{"formula": "AlScO₃ perovskite", "xc": "AFQMC on cohesion (against r2SCAN)", "correction by AFQMC to the cohesive energy [eV per atom]": -0.05}
{"formula": "tetragonal ScBN₂", "sg": "I4̄2d", "xc": "AFQMC on cohesion (against r2SCAN)", "correction by AFQMC to the cohesive energy [eV per atom]": -0.11}
{"formula": "rhombohedral AlGaO₃", "sg": "R3̄", "xc": "AFQMC on cohesion (against r2SCAN)", "correction by AFQMC to the cohesive energy [eV per atom]": 0.02}
{"formula": "tetragonal MoAgCsS₄", "sg": "I4̄", "xc": "AFQMC on cohesion (against r2SCAN+rVV10)", "correction by AFQMC to the cohesive energy [eV per atom]": -0.07}
{"formula": "cubic Sc₂CaO₄", "sg": "Fd3̄m", "xc": "AFQMC on cohesion (against r2SCAN)", "correction by AFQMC to the cohesive energy [eV per atom]": -0.09}
{"formula": "monoclinic Ti₂Y₂O₇", "sg": "C2/m", "xc": "AFQMC on cohesion (against r2SCAN)", "correction by AFQMC to the cohesive energy [eV per atom]": -0.07}
{"formula": "trigonal Be₂MgP₂", "sg": "P3̄m1", "xc": "AFQMC on cohesion (against r2SCAN)", "correction by AFQMC to the cohesive energy [eV per atom]": -0.05}
{"formula": "cubic CdF₂", "xc": "AFQMC on cohesion (against r2SCAN)", "correction by AFQMC to the cohesive energy [eV per atom]": -0.01}